With r2SCAN, we obtain for a Ga atom (neighbours O at 1.83, 1.86, 1.87 and 1.88 Å; nearest metal Zn at 2.89 Å) in amorphous InGaZnO4 cooled from the melt at 270 K/ps (defect-free, melt-quenched sample 4) (remark: not checked against measurements; a learned potential made the glass) an initial-state Ga 1s core-level shift (CLS) from the mean Ga binding energy in the defect-free film of 0.15 eV.